First-principles data

| Crystal | Symmetry | Case | Method | ΔH_sol(Ga on Co site) [eV] | Solution energy of Ga on the Co site at saturation [eV] | Misfit volume of substitutional gallium on the cobalt sublattice [Å³] |
|---|---|---|---|---|---|---|
| hcp Co | P63/mmc | dilute Ga solute | r2SCAN meta-GGA | -0.09 | 0.29 | 2.1 |